Computed values

1. hydroxylated monoclinic HfO2(-111) surface with 2.3 terminal and 2.3 bridging OH groups per nm², reaction O-H* + Hf(NMe2)4 → O-Hf(NMe2)3* + HNMe2 (Hf(NMe2)4 = tetrakis(dimethylamido)hafnium) at a full inhibitor layer of (dimethylamino)trimethylsilane (bound by SiMe3(NMe2) + H* → SiC3H9* + C2H7N; 3.1 per nm²), less one molecule per cell,, simulation cell cross-section 1.31 nm²: HSE06-D3(BJ)//r2SCAN+rVV10 (remark: not checked against measurements; a surface atom is drawn up, over an unknown barrier; other bonds change too; the reference layer relaxed to a lower form) overall reaction energy, separated reactants to separated products -1.45 eV
2. amorphous SiO2 with 4.1 OH/nm², reaction O-H* + TiBr4 → O-TiBr3* + HBr at a full inhibitor layer of (dimethylamino)trimethylsilane (bound by SiMe3(NMe2) + H* → SiC3H9* + C2H7N; 2.8 per nm²), surface cell area 1.45 nm², p = 10 Pa: transition-state theory on r2SCAN+rVV10 (remark: not checked against measurements; one patch of a glass that a learned potential made; the slab has a lower form; with estimated vibrations) log10 of the net turnover frequency in s⁻¹ at 250 °C, neglecting competing reactions -16.7, log10 of the net turnover frequency in s⁻¹ at 400 °C, neglecting competing reactions -13.2, log10 of the net turnover frequency in s⁻¹ at 550 °C, neglecting competing reactions -10.9
3. clean (100) surface of TiN, reaction MoCl5 → MoCl4* + Cl* at a full inhibitor layer of phenylphosphonic acid (bound by PhPO3H2 → PC6H6O3* + ½ H2; 4.5 per nm²), less one molecule per cell,, simulation cell cross-section 1.78 nm²: optB88-vdW//r2SCAN+rVV10 (remark: not checked against measurements; a product has no bond to the surface, and might desorb) reaction energy with the products still adsorbed, referenced to the separated reactants -2.26 eV